Computed values

| crystal | symmetry | case | theory | remark | result |
|---|---|---|---|---|---|
| c-Ge (Fd-3m) containing 1.4×10²¹ Sb atoms per cm³ on lattice sites (3.12 at.%) | - | regularly spaced neutral dopants, constrained to the pristine r2SCAN cell, no SO coupling, CBM assigned to the L point | HSE06 on r²SCAN geometries | this method missed its lab check; the band edge that is followed isn't the host's outermost in this method | computed shift in band-gap energy when the undoped host is given as many electrons, balanced by a uniform positive background charge -0.025 eV |
| PbS | No. 225 | slip by 1/2[1-10] on the (111) plane | PBEsol on r²SCAN geometries | not checked against measurements; the crystal is soft or unstable, so it depends on the cell's height | γ_us (normal relaxation only) 619 mJ/m² |
| Ba(OH)⁻ formation through loss of neutral OH in DEA to gaseous Ba(OH)2 | - | - | r²SCAN-D4//ωB97X-D3(BJ) | not checked against measurements | thermodynamic threshold (T = 0 K) 3.90 eV |
| F-covered Ge(100) at 7.8 F atoms/nm², starting from the clean p(2×2) buckled-dimer surface | - | reaction F(g) → F(surface), 1.28 nm² supercell | rev-vdW-DF2//r²SCAN+rVV10 | r2SCAN+rVV10 missed its lab check on metals; a rebuilt layer, which a real surface needn't reach | average reaction energy from zero to this coverage -4.60 eV |
| Ni2Si | Pnma | C trapped at a vacancy of Si, C next to 6 Ni | r2SCAN | rough, from a coarse k-mesh | relaxation volume -3.1 Å^3 |
| H-covered Si(001)-2×1 | - | reaction SiH3CH3(g) + H* → SiH2CH3* + H2(g) (exchange with a surface group; the two bonds swap partners) at a surface Si atom, 2.36 nm² cell | r²SCAN+rVV10 | its k-points omit Γ, so the gap may be too wide | E_LUMO of the reacted slab vs. vacuum (any gas-phase product removed) -3.34 eV |
| gaseous CuFCl | - | name: chlorofluorocopper | PBE0-D3(BJ)//ωB97X-D3(BJ) | not checked against measurements; a ground state's spin is unsure | adiabatic ionisation energy 11.56 eV |
| the gas-phase dissociative electron attachment e⁻ + Co(NMe2) → Co⁻ + NMe2 | - | - | r²SCAN-D4//ωB97X-D3(BJ) | not checked against measurements; a ground state's spin is unsure | thermodynamic threshold (T = 0 K) 1.37 eV |
| CH3NCH2 adsorbed on Si-terminated PtSi(011) (axes b < a < c) | - | - | detailed balance with unit sticking on optB88-vdW//rev-vdW-DF2 | the same calculation in rev-vdW-DF2 missed its lab check on binding energies | log10 of the thermal desorption rate constant k_des in s⁻¹ at 200 °C -2.7; log10 of the thermal desorption rate constant k_des in s⁻¹ at 300 °C 0.8; log10 of the thermal desorption rate constant k_des in s⁻¹ at 400 °C 3.2 |
| (-111)-oriented monoclinic HfO2 after surface hydroxylation (2.3 × 10¹⁴ terminal and 2.3 × 10¹⁴ bridging OH groups/cm²) | - | Cl atom (bonded to Hf; one of 2 alike) of intact adsorbed HfCl4, adsorbed at an areal density of 0.76/nm² | r²SCAN ΔSCF on r²SCAN+rVV10 geometries | not checked against measurements; partly dissociated, with a bond stretched by over 18%; at best metastable, as a reacted form is lower; a bond of the surface opens | Cl 2p3/2 core-level shift (CLS) from the line of Cl bound to Hf in gas-phase HfCl4 -2.94 eV; initial-state contribution to the Cl 2p3/2 core-level shift relative to Cl bonded to Hf in gas-phase HfCl4 -1.86 eV; final-state component ΔE_final of the Cl 2p3/2 shift from Cl bonded to Hf in HfCl4 gas -1.08 eV |
| the reaction Ru(Me-amd)2(CO)2* → Ru(Me-amd)2(CO)* + CO* on Ru/Si-terminated CsCl-type RuSi(110) | - | Me-amd: N,N'-dimethylacetamidinate | RPBE//rev-vdW-DF2 | this method puts whole depositions too far uphill | Δ_rE for separately adsorbed species -0.98 eV |
| gas-phase dissociative ionization e⁻ + SnH2(NMe2) → SnH2 + NMe2⁺ + 2 e⁻ | - | - | PBE0-D3(BJ)//ωB97X-D3(BJ) | not checked against measurements; a ground state's spin is unsure; the ion is taken intact, though it has a lower isomer | thermodynamic threshold (T = 0 K) 10.28 eV |
| reaction SnFI3(g) + e⁻ → SnI3⁻(g) + F(g) | - | - | PBE0-D3(BJ)//ωB97X-D3(BJ) | not checked against measurements | thermodynamic threshold (T = 0 K) 0.47 eV |
| amorphous ternary oxide containing gallium and zinc in a mole ratio of 1 to 5 | - | O atom (bonded to 4 Zn; 3.03 Å from the defect) at an O vacancy (charge +2; the missing O was bonded to 4 Zn; nearest metals Zn at 2.4 Å, Zn at 2.5 Å, Zn at 2.5 Å, Zn at 2.7 Å and Zn at 3.6 Å) | r2SCAN | not checked against measurements; a learned potential made the glass; without the cell's charged background, about 0.2 eV higher per unit of positive charge; with the core hole its sign may differ | ΔE_B(O 1s, initial state) with respect to the pristine-film O average 0.66 eV; O 1s binding energy shift in the initial-state approximation, relative to the same atom without the defect 0.49 eV |
| Ru(0001) slab carrying a complete H adlayer in the fcc hollows | - | reaction HfCp(NMe2)3 → C11H22HfN3* + H* (by C-H scission; HfCp(NMe2)3 = (cyclopentadienyl)tris(dimethylamido)hafnium), 1.01 nm² surface unit cell, gas-phase pressure of 10 Pa | transition-state theory on r²SCAN+rVV10 | this method missed its lab check on sticking probabilities; a lower, reacted state exists; another reaction may be faster | activation energy for reaction out of the adsorbed state from the Arrhenius equation at 250 °C 1.15 eV; log10 of the attempt frequency for reaction from the adsorbed state in s⁻¹ at 250 °C 13.3; common logarithm of the forward reaction rate coefficient (per second, from the adsorbed state) at 250 °C 2.2; decadic logarithm of the reverse reaction rate constant, k in s⁻¹, at 250 °C 10.4; log10 of the reactive uptake coefficient at 250 °C -7.7 |
| a-InGaZnO (In:Ga:Zn = 1:1:4) | - | Zn atom (bonded to 4 O; 3.85 Å from the defect) at an O vacancy holding one H (charge +1; as H on metal; the missing O was bonded to 2 Ga and 1 Zn; nearest metals Zn at 1.9 Å, Ga at 1.9 Å, Ga at 1.9 Å, Ga at 3.2 Å and Ga at 3.4 Å) | r2SCAN | such values missed their lab check; a learned potential made the glass | electric quadrupole interaction constant C_Q(⁶⁷Zn) 17.6 MHz; quadrupolar asymmetry parameter η_Q 0.37 |